Computed values

rev-vdW-DF2 run on the reaction AlH(Cp)* → AlH* + (Cp)* on Al-terminated Al3Ti(110) (remark: this method puts whole depositions too far uphill) finished: reaction energy for separately adsorbed reactants and products = 0.40 eV